* Na₃TaS₄ (space group No. 215): r²SCAN electron effective mass 2.24 m₀
* MgCdHg3O5 (space group P1): GGA-PBEsol electron effective mass 0.45 m₀
* BeHg₃S₄ (space group No. 121): GGA-PBEsol electron effective mass 0.07 m₀
* Zn₃STe₂ (space group No. 44): LDA electron effective mass 0.10 m₀
* Cd₃Hg₃SeTe₅ (space group No. 25): r²SCAN+D4 (remark: doubtful: the gap is so narrow that the bands may be inverted) electron effective mass 0.02 m₀
* ordered AlP₀.₅As₀.₂₅Sb₀.₂₅ (space group No. 82): r²SCAN (remark: doubtful) electron effective mass 0.28 m₀
* ScAg₂InO₄ (space group No. 164): r²SCAN electron effective mass 0.40 m₀
* CaMg₂Al₆C₆ (space group No. 162): WC electron effective mass 0.43 m₀